Simulation summary

At the RPBE ΔSCF on r2SCAN+rVV10 geometries level, a surface Mo atom (bonded to 10 Mo, and to C of the adsorbate; level with the adsorbate-free surface's top heavy atom) beside the adsorbed product of the step Me* → CH2* + H* (earlier: Me is adsorbed alone) on clean Mo(110) (at a coverage of 0.89/nm²) (remark: the product may have lower forms) shows a Mo 3d5/2 core-level binding energy relative to EF (calibrated against one experimental peak) of 227.79 eV and a Mo 3d5/2 CLS relative to the substrate component of -0.10 eV.